| Formula | Space group | Functional | Result | expt. |
|---|---|---|---|---|
| cubic yttrium fluoride (YF3) | Pm-3m, #221 | r²SCAN+rVV10 | theoretical density 2.96 g/cm³; ΔE vs. competing phases 165 meV/atom; cohesive energy 6.13 eV/atom | YF3 (Pnma): density 5.07 g/cm³, cohesive energy 6.14 eV per atom (heats of formation) |
| hexagonal Cu(CO3)(OH) | P63/m, #176 | r²SCAN+rVV10 | modulus of rigidity 15 GPa; Young's modulus 36 GPa | - |
| hexagonal LaRh3PtB (10-11) surface | P6/mmm, #191 | r2SCAN meta-GGA | specific surface energy 1.79 J/m^2 | - |
| tetragonal CaInSb | P4/nmm, #129 | HSE06 with spin-orbit coupling | HSE06 band gap reduction due to spin-orbit coupling 0.00 eV; band gap calculated using HSE06 without spin–orbit coupling 0.00 eV | - |
| Cs3MnH5 | I4/mcm | r2SCAN meta-GGA | ΔHf -0.26 eV/atom | - |
| orthorhombic ZrV3C | Pnma, #62 | r2SCAN meta-GGA | magnetic moment 0.00 Bohr magnetons per atom | - |
| monoclinic Ca2NiWO6 | P21/c, #14 | r²SCAN+U | theoretical density 6.05 g/cm³; ΔE vs. competing phases -3 meV/atom | - |
| orthorhombic GeI3 | Pnma, #62 | r²SCAN+rVV10 | ΔHf -0.30 eV/atom | - |
| tetragonal ordered BeSn0.5Ge0.5P2 (102) surface | I-4, #82 | r2SCAN meta-GGA | specific surface energy 1.08 J/m^2 | - |
| trigonal Ti3MoGa2 (0001) surface | P-3m1, #164 | r2SCAN meta-GGA | vacuum work function 3.52 eV | - |
| orthorhombic Ti2Cr4Si5 | Ibam, #72 | r2SCAN meta-GGA | ΔHf -0.48 eV/atom | - |
| BaLa2Y2O7 | Cmc21 | HSE06 hybrid DFT | calculated smallest direct gap 5.83 eV; theoretical density 5.92 g/cm³; ΔE vs. competing phases 18 meV/atom | - |